Calculated properties

1. monoclinic HfO2 (P2_1/c, no. 14), C on the O site complexed with La on the Hf site, most stable configuration of each charge state: HSE (remark: not checked against measurements) lowest of the three principal elastic dipole components, charge -1, Fermi level pinned to the VBM (positive = lattice dilation) 19.6 eV, intermediate principal component of the defect elastic dipole in charge state -1, Fermi energy at the valence-band maximum, positive for a defect that expands the host 21.6 eV, maximum eigenvalue of the elastic dipole tensor Pij for q = -1 and EF = E_VBM (positive = expansive) 31.0 eV